Computed values

trigonal MgZr2H6 [No. 164] by DFT (PBEsol) => electron-phonon resistivity at 300 K 28.7 μΩ-cm
orthorhombic Y5Si2Sb2 [No. 64] by r2SCAN meta-GGA => net magnetization 0.00 μB/atom
hexagonal Ni3InGa2 [No. 191] by r2SCAN meta-GGA => average volume per atom 14.8 Å^3/atom
Sr6Ca2YO9 [R-3] by r2SCAN meta-GGA => minimum over directions of the phonon-limited resistivity ρ at 300 K (r2SCAN, with SOC correction if any) 32.52 μΩ-cm
Li3Mo2Ir6Ga [Immm] by rev-vdW-DF2 => average volume per atom 13.5 Å^3/atom
tetragonal BaLaC4 [No. 141] by r2SCAN meta-GGA => calculated E_gap 0.00 eV
trigonal LiGaSi5As6 [No. 157] by r2SCAN meta-GGA => net magnetization 0.00 μB/atom
tetragonal Ti3Nb2Fe4CuAs5 [No. 119] by r2SCAN meta-GGA => density 7.30 g/cm3, energy above the lowest-energy combination of other phases 146 meV atom⁻¹, crystal binding energy relative to isolated atoms 4.74 eV per atom
(130)-oriented orthorhombic Y3Se2S surface [No. 71] by r2SCAN meta-GGA => vacuum work function 2.56 eV
orthorhombic Y3Bi2Te [No. 71] by the bands' velocities (r²SCAN, with PBEsol's spin-orbit correction) => Drude plasma frequency from r2SCAN, SOC-corrected where applicable 3.69 eV
tetragonal LaBiTe [No. 129] by r²SCAN+D4 => density 8.05 g/cm3, energy above the lowest-energy combination of other phases -86 meV atom⁻¹, DOS(EF) 0.13 per eV per atom
Y3InBi4 [Pm-3m], (310) surface by r2SCAN meta-GGA => specific surface energy 0.59 J m⁻²
orthorhombic Y3Ru3Ga [No. 63] by r2SCAN meta-GGA => line resistivity at 8 nm linewidth and 300 K (square cross-section, r2SCAN with any spin-orbit coupling correction) 80.7 μΩ-cm, Drude relaxation time at 300 K (r2SCAN, with any spin-orbit correction) 9.4 fs, resistivity due to phonon scattering at 77 K, calculated with Ziman's formula 13.62 μΩ-cm, Drude plasma frequency from r2SCAN, SOC-corrected where applicable 2.68 eV, relative increase in electron-phonon resistivity with temperature at 300 K in r²SCAN (spin-orbit correction included, if any) 0.350 % per K, ρ_max/ρ_min over directions (r2SCAN, SOC-corrected where applicable) 1.29
monoclinic Sr2DyTaO6 [No. 14] by HSE06 hybrid DFT (remark: 4f levels left out) => calculated Eg^dir 5.54 eV
RuIr3O8 [Immm] by r²SCAN, for the best-conducting or the mean polarisation (remark: above a zero of ε1 at 1.93 eV that is too damped to count) => lowest plasmon resonance energy (max-conductivity or avg. polarization) 8.66 eV
rhombohedral CoBe8Ga [No. 166] by r2SCAN meta-GGA => formation energy from the elements -0.01 eV per atom
monoclinic Tl5SrTiVS8 [No. 3] by r²SCAN+rVV10 => formation energy from the elements -1.02 eV per atom
HfS2 [P63/mmc] by optB86b-vdW => density 6.08 g/cm3, energy above the lowest-energy combination of other phases 216 meV atom⁻¹; vs experiment: HfS2 (P-3m1): density 6.03 g/cm³
tetragonal Cu2BeSiSe4 [No. 82] by DFT (PBEsol) => average volume per atom 19.3 Å^3/atom
monoclinic Na4Ba3Ge2N6 [No. 12] by r2SCAN meta-GGA => elastic shear modulus 38 GPa, modulus of elasticity in tension 96 GPa
cubic manganese(II) chloride [No. 227] by r²SCAN+U+rVV10 (remark: the magnetic order is undecided) => net magnetization 1.67 μB/atom
(0001)-oriented rhombohedral germanium diiodide surface [No. 166] by r²SCAN+rVV10 => ionization potential 5.97 eV
Li2EuHfF8 [I-4] by r2SCAN meta-GGA (remark: the magnetic order is undecided) => maximum on-site magnetic moment 6.73 Bohr magnetons, saturation magnetic polarisation Js 0.56 T, energy advantage of parallel spin alignment over the best alternative arrangement 0.0 meV per magnetic atom
(100)-oriented tetragonal CdIn4Al2As4Se4 surface [No. 119] by r²SCAN+rVV10 (remark: may be polar) => specific surface energy 0.68 J m⁻²
tetragonal Ba2ZnS2F2 [No. 115] by HSE06 hybrid DFT => calculated E_gap 3.32 eV
rhombohedral In7SnO12 [No. 148] by r2SCAN meta-GGA => average volume per atom 13.3 Å^3/atom
orthorhombic TiSBr [No. 59] by r²SCAN+rVV10 => density 4.07 g/cm3, energy above the lowest-energy combination of other phases 20 meV atom⁻¹, DOS(EF) 0.33 per eV per atom
orthorhombic Ca2PbZr3O9 [No. 62] by HSE06 hybrid DFT => calculated Eg^dir 4.52 eV
monoclinic PbRh2TiO6 [No. 12] by r2SCAN meta-GGA => density 6.66 g/cm3, energy above the lowest-energy combination of other phases 82 meV atom⁻¹, crystal binding energy relative to isolated atoms 5.18 eV per atom
orthorhombic erbium chloride [No. 70] by r²SCAN+rVV10 (remark: 4f moments left out) => net magnetization 0.00 μB/atom
Ti2VW [F-43m], (111) surface by r2SCAN meta-GGA => specific surface energy 2.23 J m⁻²
orthorhombic Cu2CdSiTe2Se2 [No. 42] by strained cells' stresses (r²SCAN+rVV10) => input longitudinal modulus for the AMSET calculation 93 GPa